{"compound": "Ca2Cs3S6U", "space_group": "C2/m", "method": "r²SCAN+rVV10", "ΔE to next VB (same spin) [eV]": 0.63, "E_VBM − E_VBM(opposite spin) [eV]": 0.68}